Q: What does DFT-r2SCAN give for neutral B at an interstitial site in tetragonal Ni2 Ru1 Sc5 (I4/mcm) (32-atom cell)?
A: The N(E) within ~0.4 eV of EF is 0.807 states/eV per atom.

Task: estimate the DFT-PBEsol result for tetragonal ordered Zr₄PtIn₁.₅Ga₁.₅ (I4/mmm).
Answer: N(E) within ~0.4 eV of EF 0.679 states/eV per atom, G_Hill 52.63 GPa, E_VRH 137.4 GPa, highest zone-center phonon frequency of the computed cell 246.0 cm^-1, ΔH_mix relative to Zr₄PtIn₃ (P4/mmm) and Zr₄PtGa₃ (P4/mmm) 24.38 meV atom⁻¹ and Poisson's ratio (Voigt–Reuss–Hill average) 0.305

Task: estimate the DFT-r2SCAN result for Y8Sb3Te4 (C2/m).
Answer: N(E) within ~0.4 eV of EF 0.464 states/eV per atom

Task: estimate the DFT-r2SCAN result for V substituting for Nb in Nb3Ru (Pm-3n) (1 in 24).
Answer: N(E) within ~0.4 eV of EF 0.710 states/eV per atom

Task: estimate the HSEsol result for tetragonal Au1 Pd2 (I4/mmm).
Answer: N(E) within ~0.4 eV of EF 0.753 states/eV per atom

Q: What does OFR2 give for a neutral Au-on-Ga antisite (site 2 of 2) in tetragonal Au1 Ga3 Sc4 (P4/mmm) (32-atom cell)?
A: The N(E) within ~0.4 eV of EF is 0.632 states/eV per atom.

Task: estimate the DFT-r2SCAN result for a neutral Ca vacancy in tetragonal Ca2 Cu1 Ir1 N1 (P4/mmm) (30-atom cell).
Answer: N(E) within ~0.4 eV of EF 0.369 states/eV per atom

Q: What does DFT-r2SCAN give for an Al atom occupying a Ga lattice site (next to 2 Co and 3 Ga) in tetragonal Co1 Ga6 La1 (P4/mmm) (1 in 24)?
A: The N(E) within ~0.4 eV of EF is 0.391 states/eV per atom.

Task: estimate the WC result for InCuSb (F-43m) (remark: doubtful).
Answer: N(E) within ~0.4 eV of EF 0.482 states/eV per atom

Task: estimate the rMS-RPBEl result for orthorhombic Al1 Ir1 La1 (Pnma).
Answer: N(E) within ~0.4 eV of EF 0.595 states/eV per atom

Q: What does rVV10 give for monoclinic Fe1 Nb1 Se2 (P2₁/c)?
A: The N(E) within ~0.4 eV of EF is 0.570 states/eV per atom, the near-EF spin polarization is -18.41 % and the maximum local spin moment is 2.011 μB.

Q: What does DFT-PBEsol give for a Cr atom occupying a Mn lattice site in tetragonal Co1 Ir2 Mn1 (P4/mmm) (1 in 8)?
A: The N(E) within ~0.4 eV of EF is 1.048 states/eV per atom, the near-EF spin polarization is 39.91 %, the M_tot per cell is 14.26 μB and the maximum local spin moment is 2.580 μB.

Task: estimate the GFN1-xTB (tight binding) result for a neutral S vacancy (site 2 of 4) in ZrWMo2S8 (P-6m2) (36-atom cell) (remark: doubtful: it relaxed to a cell whose proportions differ from the given one's by over 8%).
Answer: N(E) within ~0.4 eV of EF 0.268 states/eV per atom

Q: What does DFT-r2SCAN give for orthorhombic ordered CaGa₀.₅Al₀.₅ (Cmcm)?
A: The N(E) within ~0.4 eV of EF is 0.557 states/eV per atom.

Task: estimate the DFT (LDA) result for monoclinic Hf2 S2 Se4 V1 (C2/m).
Answer: N(E) within ~0.4 eV of EF 0.463 states/eV per atom, near-EF spin polarization 73.11 % and maximum local spin moment 1.191 μB

Task: estimate the DFT-r2SCAN result for eta-carbide-type Ti₃Cu₃O.
Answer: N(E) within ~0.4 eV of EF 0.862 states/eV per atom